{"compound": "gallium nitride", "system": "substitutional oxygen impurity at the nitrogen site, charge state +1, free-carrier scattering neglected, directionally averaged", "method": "r2SCAN + T-matrix and Boltzmann transport", "remark": "this method missed its lab check on dopants that give free carriers; the defect's scattering is probably a little low", "lattice thermal conductivity κ_L (300 K, 1e17 defects/cm³) [W m⁻¹ K⁻¹]": 240, "phonon heat conductivity for 1 × 10¹⁸ defects per cubic centimetre at room temperature [W m⁻¹ K⁻¹]": 240, "phononic thermal conductivity at room temperature with 1 × 10¹⁹ defects per cubic centimetre [W m⁻¹ K⁻¹]": 234, "phonon thermal conductivity at room temperature and a defect density of 1 × 10²⁰ cm⁻³ [W m⁻¹ K⁻¹]": 197, "phonon heat conductivity for 1 × 10²¹ defects per cubic centimeter at room temperature [W m⁻¹ K⁻¹]": 117}
{"compound": "zinc-blende silicon carbide", "system": "substitutional gadolinium impurity at the carbon site, defect charge +3, Gd in a relaxed off-site position, scattering by free carriers excluded", "method": "PBEsol (partly with r2SCAN force constants) + T-matrix and Boltzmann transport", "remark": "the same calculation in r2SCAN missed its lab check on dopants that give free carriers; the defect's scattering is probably a little low; may not be converged in the phonon mesh; from a small supercell, whose images affect the defect strongly", "lattice thermal conductivity κ_L (300 K, 1e17 defects/cm³) [W m⁻¹ K⁻¹]": 478, "phonon heat conductivity for 1 × 10¹⁸ defects per cubic centimetre at room temperature [W m⁻¹ K⁻¹]": 445, "phononic thermal conductivity at room temperature with 1 × 10¹⁹ defects per cubic centimetre [W m⁻¹ K⁻¹]": 305, "phonon thermal conductivity at room temperature and a defect density of 1 × 10²⁰ cm⁻³ [W m⁻¹ K⁻¹]": 112}
{"compound": "cubic diamond (carbon)", "system": "sulfur on a lattice site, charge state +1, 1 unpaired electron, free-carrier scattering neglected", "method": "r2SCAN + T-matrix and Boltzmann transport", "remark": "this method missed its lab check on dopants that give free carriers; leaves out scattering by the defect's spin or reorientation", "lattice thermal conductivity κ_L (300 K, 1e17 defects/cm³) [W m⁻¹ K⁻¹]": 2320, "phonon heat conductivity for 1 × 10¹⁸ defects per cubic centimetre at room temperature [W m⁻¹ K⁻¹]": 2150, "phononic thermal conductivity at room temperature with 1 × 10¹⁹ defects per cubic centimetre [W m⁻¹ K⁻¹]": 1460, "phonon thermal conductivity at room temperature and a defect density of 1 × 10²⁰ cm⁻³ [W m⁻¹ K⁻¹]": 592}
{"compound": "germanium", "system": "carbon on a lattice site, neutral charge state, defect density 1×10²⁰ cm⁻³", "method": "HSE06 (partly with r2SCAN force constants) + T-matrix and Boltzmann transport", "remark": "the same calculation in r2SCAN missed its lab check", "LTC at room temperature with the defect modelled solely by its mass difference ΔM [W m⁻¹ K⁻¹]": 57.0, "lattice thermal conductivity at room temperature with defect scattering from force-constant changes only [W m⁻¹ K⁻¹]": 55.0}
{"compound": "zinc-blende InP", "space_group": "F-43m", "system": "Au on In's site, neutral, 2 unpaired electrons, 1e20 defects/cm³", "method": "PBEsol (partly with r2SCAN force constants) + T-matrix and Boltzmann transport", "remark": "the same calculation in r2SCAN missed its lab check; leaves out scattering by the defect's spin or reorientation; from a small supercell, whose images affect the defect strongly; sensitive to a small gap between the defect's levels", "LTC at room temperature with the defect modelled solely by its mass difference ΔM [W m⁻¹ K⁻¹]": 26.2, "lattice thermal conductivity at room temperature with defect scattering from force-constant changes only [W m⁻¹ K⁻¹]": 15.7}
{"compound": "gallium phosphide", "system": "vacancy on Ga's site, N_defect = 1e20 cm^-3, charge state -3, free-carrier scattering omitted", "method": "PBEsol (partly with r2SCAN force constants) + T-matrix and Boltzmann transport", "remark": "the same calculation in r2SCAN missed its lab check on dopants that give free carriers; the defect's scattering is probably a little low; the change in the bonds probably reaches beyond the atoms calculated; from a small supercell, whose images affect the defect strongly; a lower structure may have been missed; this charge state may not be the stable one", "lattice thermal conductivity (T = 300 K, boundary mean free path Λ_b = 20 nm) [W m⁻¹ K⁻¹]": 5.22, "lattice thermal conductivity (T = 300 K, boundary mean free path Λ_b = 100 nm) [W m⁻¹ K⁻¹]": 9.38, "lattice thermal conductivity (T = 300 K, boundary mean free path Λ_b = 1000 nm) [W m⁻¹ K⁻¹]": 16.0}
{"compound": "indium gallium zinc oxide", "space_group": "R3m, no. 160", "system": "substitutional iron impurity at the zinc site, modeled as ordered, 1 x 10^20 defects per cm^3 of charge +2 and 4 unpaired spins, ignoring phonon scattering by free carriers, mean over all directions", "method": "HSE06 (partly with r2SCAN force constants) + T-matrix and Boltzmann transport", "remark": "the same calculation in r2SCAN missed its lab check on dopants that give free carriers; leaves out scattering by the defect's spin or reorientation; the real, disordered material conducts heat much less well", "LTC at room temperature with the defect modelled solely by its mass difference ΔM [W m⁻¹ K⁻¹]": 25.3}
{"compound": "β-silicon nitride", "system": "substitutional indium impurity at the silicon site, direction-averaged, q = -1, n_def = 1e20 cm⁻³, carrier-phonon scattering not included", "method": "HSE06 (partly with r2SCAN force constants) + T-matrix and Boltzmann transport", "remark": "the same calculation in r2SCAN missed its lab check on dopants that give free carriers; the defect's scattering is probably a little low; may not be converged in the phonon mesh; this method makes the pure crystal's conductivity far too high", "lattice thermal conductivity at room temperature with defect scattering from force-constant changes only [W m⁻¹ K⁻¹]": 101}
{"compound": "magnesium oxide", "system": "substitutional carbon impurity at the oxygen site, N_defect = 1e20 cm^-3, charge state -2, free-carrier scattering omitted", "method": "r2SCAN + T-matrix and Boltzmann transport", "remark": "this method missed its lab check on dopants that give free carriers", "LTC at room temperature with the defect modelled solely by its mass difference ΔM [W m⁻¹ K⁻¹]": 53.5}
{"compound": "aluminum nitride", "system": "interstitial hydrogen, charge state +1, free-carrier scattering neglected, directionally averaged", "method": "HSE06 (partly with r2SCAN force constants) + T-matrix and Boltzmann transport", "remark": "the same calculation in r2SCAN missed its lab check on dopants that give free carriers; the defect's scattering is probably a little low; rough, as an atom is too loosely held to be harmonic", "lattice thermal conductivity κ_L (300 K, 1e17 defects/cm³) [W m⁻¹ K⁻¹]": 338, "phonon heat conductivity for 1 × 10¹⁸ defects per cubic centimetre at room temperature [W m⁻¹ K⁻¹]": 321, "phononic thermal conductivity at room temperature with 1 × 10¹⁹ defects per cubic centimetre [W m⁻¹ K⁻¹]": 259, "phonon thermal conductivity at room temperature and a defect density of 1 × 10²⁰ cm⁻³ [W m⁻¹ K⁻¹]": 133, "phonon heat conductivity for 1 × 10²¹ defects per cubic centimeter at room temperature [W m⁻¹ K⁻¹]": 46.9}
{"compound": "α-aluminum oxide", "system": "substitutional fluorine impurity at the oxygen site, orientationally averaged, 1×10²⁰ cm⁻³ defects in the -1 charge state, F displaced on relaxation into an interstitial–vacancy-like pair, without phonon–carrier scattering", "method": "HSE06 (partly with r2SCAN force constants) + T-matrix and Boltzmann transport", "remark": "the same calculation in r2SCAN missed its lab check on dopants that give free carriers; the defect's scattering is probably a little low", "lattice thermal conductivity at room temperature with defect scattering from force-constant changes only [W m⁻¹ K⁻¹]": 25.1}
{"compound": "zinc-blende GeSi", "space_group": "F-43m, no. 216", "system": "substitutional iron impurity at the germanium site, ordered structure, neutral charge state, defect concentration 1×10²⁰ cm⁻³", "method": "r2SCAN + T-matrix and Boltzmann transport", "remark": "this method missed its lab check; the real, disordered material conducts heat much less well", "LTC at room temperature with the defect modelled solely by its mass difference ΔM [W m⁻¹ K⁻¹]": 118, "lattice thermal conductivity at room temperature with defect scattering from force-constant changes only [W m⁻¹ K⁻¹]": 86.9}
{"compound": "cubic boron arsenide", "space_group": "F-43m, no. 216", "system": "substitutional fluorine impurity at the arsenic site, q = +1, S = 1/2, F relaxed off-site, no electron-phonon scattering, defect density 1e20 cm⁻³", "method": "r2SCAN + T-matrix and Boltzmann transport", "remark": "this method missed its lab check on dopants that give free carriers; leaves out scattering by the defect's spin or reorientation", "LTC at room temperature with the defect modelled solely by its mass difference ΔM [W m⁻¹ K⁻¹]": 239, "lattice thermal conductivity at room temperature with defect scattering from force-constant changes only [W m⁻¹ K⁻¹]": 88.5}
{"compound": "BN", "space_group": "F-43m", "system": "Hf on B's site, charge +1, no free-carrier scattering", "method": "PBEsol (partly with r2SCAN force constants) + T-matrix and Boltzmann transport", "remark": "the same calculation in r2SCAN missed its lab check on dopants that give free carriers; the defect's scattering is probably a little low; from a small supercell, whose images affect the defect strongly", "lattice thermal conductivity κ_L (300 K, 1e17 defects/cm³) [W m⁻¹ K⁻¹]": 864, "phonon heat conductivity for 1 × 10¹⁸ defects per cubic centimetre at room temperature [W m⁻¹ K⁻¹]": 826, "phononic thermal conductivity at room temperature with 1 × 10¹⁹ defects per cubic centimetre [W m⁻¹ K⁻¹]": 642, "phonon thermal conductivity at room temperature and a defect density of 1 × 10²⁰ cm⁻³ [W m⁻¹ K⁻¹]": 261, "phonon heat conductivity for 1 × 10²¹ defects per cubic centimeter at room temperature [W m⁻¹ K⁻¹]": 53.0}
{"compound": "gallium arsenide", "system": "interstitial fluorine, defect charge -1, carrier-phonon scattering not included", "method": "HSE06 (partly with r2SCAN force constants) + T-matrix and Boltzmann transport", "remark": "the same calculation in r2SCAN missed its lab check on dopants that give free carriers; the defect's scattering is probably a little low", "lattice thermal conductivity κ_L (300 K, 1e17 defects/cm³) [W m⁻¹ K⁻¹]": 46.1, "phonon heat conductivity for 1 × 10¹⁸ defects per cubic centimetre at room temperature [W m⁻¹ K⁻¹]": 45.2, "phononic thermal conductivity at room temperature with 1 × 10¹⁹ defects per cubic centimetre [W m⁻¹ K⁻¹]": 40.6, "phonon thermal conductivity at room temperature and a defect density of 1 × 10²⁰ cm⁻³ [W m⁻¹ K⁻¹]": 25.9, "phonon heat conductivity for 1 × 10²¹ defects per cubic centimeter at room temperature [W m⁻¹ K⁻¹]": 10.0}
{"compound": "zinc oxide", "system": "substitutional zirconium impurity at the zinc site, N_defect = 1e20 cm^-3, charge state +2, free-carrier scattering omitted", "method": "r2SCAN + T-matrix and Boltzmann transport", "remark": "this method missed its lab check on dopants that give free carriers; the defect's scattering is probably a little low; the change in the bonds probably reaches beyond the atoms calculated", "in-plane (⊥ c) lattice thermal conductivity at room temperature [W m⁻¹ K⁻¹]": 30.2, "lattice thermal conductivity along the c axis at room temperature [W m⁻¹ K⁻¹]": 27.3}
{"compound": "rutile SnO2", "space_group": "P42/mnm", "system": "C on Sn's site, neutral, C relaxed off the site, like an interstitial beside a vacancy, 1e20 defects/cm³, averaged over directions", "method": "r2SCAN + T-matrix and Boltzmann transport", "remark": "this method missed its lab check", "lattice thermal conductivity (T = 300 K, boundary mean free path Λ_b = 20 nm) [W m⁻¹ K⁻¹]": 8.24, "lattice thermal conductivity (T = 300 K, boundary mean free path Λ_b = 100 nm) [W m⁻¹ K⁻¹]": 12.6, "lattice thermal conductivity (T = 300 K, boundary mean free path Λ_b = 1000 nm) [W m⁻¹ K⁻¹]": 17.9}
{"compound": "bixbyite indium(III) oxide", "space_group": "Ia-3, no. 206", "system": "substitutional carbon impurity at the indium site, In site of point symmetry C2, +1 charge state, C displaced on relaxation to an interstitial-like position next to the vacated site, excluding scattering by free carriers", "method": "PBEsol (partly with r2SCAN force constants) + T-matrix and Boltzmann transport", "remark": "the same calculation in r2SCAN missed its lab check on dopants that give free carriers; the defect's scattering is probably a little low; rough, as an atom is too loosely held to be harmonic", "lattice thermal conductivity κ_L (300 K, 1e17 defects/cm³) [W m⁻¹ K⁻¹]": 12.8, "phonon heat conductivity for 1 × 10¹⁸ defects per cubic centimetre at room temperature [W m⁻¹ K⁻¹]": 12.7, "phononic thermal conductivity at room temperature with 1 × 10¹⁹ defects per cubic centimetre [W m⁻¹ K⁻¹]": 11.9, "phonon thermal conductivity at room temperature and a defect density of 1 × 10²⁰ cm⁻³ [W m⁻¹ K⁻¹]": 8.50}